{"compound": "ScGe", "system": "(001) film, about 10 Å thick, with Zr for the outermost Sc", "method": "DFT (PBEsol)", "mean distance to the nearest neighbour [Å]": 2.738, "height between the outermost atoms [Å]": 7.472, "distance from a replaced site to the nearest atom of the rest of the film [Å]": 2.721}
{"compound": "(110) monoclinic indium gallium antimonide In2GaSb3 surface", "space_group": "C2/m, no. 12", "system": "t_film = 8.6 Å", "method": "DFT (PBEsol)", "mean distance to the nearest neighbour [Å]": 2.879, "distance between the film's outermost nuclei [Å]": 8.048, "shortest distance between two atoms [Å]": 2.721}
{"compound": "(0001) hexagonal cadmium oxide CdO surface", "space_group": "P6_3/mmc, no. 194", "system": "t_film = 11.8 Å", "method": "hybrid DFT (HSE06)", "mean distance to the nearest neighbour [Å]": 2.227, "distance between the film's outermost nuclei [Å]": 9.517, "shortest distance between two atoms [Å]": 2.227}
{"compound": "gadolinium palladium antimonide GdPdSb", "system": "slab cut parallel to the (10-10) plane, ~8 Å thick, outermost Pd replaced by Pt", "method": "DFT (PBEsol)", "mean distance to the nearest neighbour [Å]": 2.716, "height between the outermost atoms [Å]": 9.235, "distance from a replaced site to the nearest atom of the rest of the film [Å]": 2.597}
{"compound": "(11-20) trigonal Hf6CN2 surface", "space_group": "P-31m, no. 162", "system": "t_film = 11.1 Å", "method": "DFT (r2SCAN)", "mean distance to the nearest neighbour [Å]": 2.207, "distance between the film's outermost nuclei [Å]": 9.862, "shortest distance between two atoms [Å]": 2.100}
{"compound": "(110) monoclinic lithium tantalum nitride Li2Ta3N5 surface", "space_group": "C2/m, no. 12", "system": "t_film = 7.7 Å", "method": "DFT (r2SCAN)", "mean distance to the nearest neighbour [Å]": 1.984, "distance between the film's outermost nuclei [Å]": 7.405, "shortest distance between two atoms [Å]": 1.872}
{"compound": "(11-20) rhombohedral intermetallic RhCo2Al4 surface", "space_group": "R-3m, no. 166", "system": "t_film = 10.2 Å", "method": "DFT (r2SCAN)", "mean distance to the nearest neighbour [Å]": 2.417, "distance between the film's outermost nuclei [Å]": 8.205, "shortest distance between two atoms [Å]": 2.366}
{"compound": "TlCrOsO6", "space_group": "P312", "system": "(11-20) surface, 5.1 Å film", "method": "DFT (PBEsol)", "mean distance to the nearest neighbour [Å]": 1.841, "distance between the film's outermost nuclei [Å]": 5.954, "shortest distance between two atoms [Å]": 1.569}